Calculated properties

Q: What does r2SCAN give for BrCl<sub>5</sub>HgInTl (space group P1)?
A: The compression modulus is 17 GPa.

Task: estimate the Stillinger-Weber (force field) result for Cd<sub>2</sub>SeTe<sub>2</sub>Zn (space group Cmc2<sub>1</sub>).
Answer: compression modulus 53 GPa

Q: What does PBEsol give for MnS<sub>4</sub>Sc<sub>3</sub> (space group Pm-3m)?
A: The compression modulus is 103 GPa.

Q: What does PBEsol give for Pd<sub>3</sub>PtSi<sub>4</sub> (space group Pm)?
A: The compression modulus is 177 GPa.

Task: estimate the PBEsol result for AgIn<sub>5</sub>Mg<sub>4</sub> (space group P4/mmm).
Answer: compression modulus 49 GPa

Task: estimate the PBEsol result for PbBi2O6 (space group P-31m).
Answer: compression modulus 84 GPa

Task: estimate the r2SCAN result for Cu<sub>3</sub>LaPtY<sub>3</sub> (space group Pmm2).
Answer: compression modulus 72 GPa

Q: What does SevenNet-l3i5 (machine-learned potential) give for Co<sub>12</sub>Ir<sub>3</sub>Nb<sub>8</sub>Ru (space group R-3m)?
A: The compression modulus is 247 GPa.

Q: What does MEAM (force field) give for CrMn<sub>3</sub>Ni<sub>2</sub> (space group Amm2)?
A: The compression modulus is 158 GPa.

Q: What does PBEsol give for NbTaVW<sub>9</sub> (space group Imm2)?
A: The compression modulus is 292 GPa.

Q: What does PBEsol give for CuTaZn<sub>2</sub> (space group P4/mmm)?
A: The compression modulus is 154 GPa.

Task: estimate the PET-OMat-S (machine-learned potential) result for CuCd2GaS4 (space group I-42m).
Answer: compression modulus 62 GPa

Task: estimate the PBEsol result for N<sub>2</sub>NbY (space group P6<sub>3</sub>/mmc).
Answer: compression modulus 253 GPa

Task: estimate the vdW-DF-cx result for KNbO3 (space group Pm-3m).
Answer: compression modulus 185 GPa
As measured, KNbO3 (orthorhombic, Amm2) has a bulk modulus of 143 GPa (300 K, isothermal, Murnaghan fit to 12 GPa, high-pressure X-ray diffraction).

Task: estimate the MACE-MPA-0 (machine-learned potential) result for Al<sub>2</sub>HfMgO<sub>6</sub> (space group R3).
Answer: compression modulus 168 GPa

Task: estimate the PET-OMat-S (machine-learned potential) result for TiTaW2Mo4 (space group R-3m).
Answer: compression modulus 237 GPa

Task: estimate the rVV10 result for HfSe<sub>2</sub>Te<sub>4</sub>Zr<sub>2</sub> (space group Cm).
Answer: compression modulus 29 GPa

Task: estimate the PBEsol result for Ca<sub>2</sub>GePt<sub>2</sub> (space group Fdd2).
Answer: compression modulus 79 GPa

Task: estimate the SevenNet-l3i5 (machine-learned potential) result for B<sub>2</sub>Ba<sub>2</sub>CaS<sub>6</sub> (space group C2/m).
Answer: compression modulus 34 GPa

Q: What does r2SCAN give for Mg<sub>2</sub>OS (space group I-42d)?
A: The compression modulus is 88 GPa.

Q: What does PBEsol give for YScAgCu (space group P4mm)?
A: The compression modulus is 85 GPa.

Q: What does PET-MAD-S 1.6 (machine-learned potential) give for Al<sub>6</sub>Ge<sub>2</sub>Rh<sub>6</sub>Si (space group R-3)?
A: The compression modulus is 164 GPa.

Task: estimate the PET-OMAD-S (machine-learned potential) result for AlCuPd<sub>2</sub> (space group Pmmm) (remark: doubtful: it relaxed to a cell whose proportions differ from the given one's by over 8%).
Answer: compression modulus 167 GPa

Q: What does PBEsol give for Cd<sub>2</sub>Cu<sub>3</sub>MgY<sub>3</sub> (space group Amm2)?
A: The compression modulus is 76 GPa.